r²SCAN+U gives Mn1 Ni1 O6 Y2 (space group P21/c, no. 14) (600 K) a third- to second-order force ratio F3/F2 in percent at classical thermal displacements of 20, a four-phonon percentage of the total scattering rate of heat-carrying phonons of 10 and a coherences' conductivity κC as a percentage of total lattice thermal conductivity of 17. HSE06+SOC predicts that p-type transport in Cd1 Hg2 S4 Zn1 (space group I-42m, no. 121) has a thermoelectric power at 600 K and a carrier density of 1e+18 cm⁻³ of 656 μV K⁻¹, a thermoelectric power at 600 K and a carrier density of 1e+19 cm⁻³ of 458 μV K⁻¹, a thermoelectric power at 600 K and a carrier density of 1e+20 cm⁻³ of 268 μV K⁻¹ and a thermoelectric power at 600 K and a carrier density of 1e+21 cm⁻³ of 113 μV K⁻¹. r²SCAN+U gives Cl2 Ni3 O10 Se4 (space group C2/m, no. 12) a mean on-site force constant Φii of Ni of 157 N/m, a mean on-site force constant Φii of Se of 521 N/m, a mean on-site force constant Φii of Cl of 92 N/m and a mean on-site force constant Φii of O of 234 N/m. HSE06 predicts that Ho1 Li1 O12 P4 (space group C2/c, no. 15) has an ion-clamped dielectric constant of 2.55, a refractive index n of 1.60, a birefringence of 0.020, a reflectivity below the band gap of 0.053 and an electronic polarizability of 17.8 Å³ per formula unit.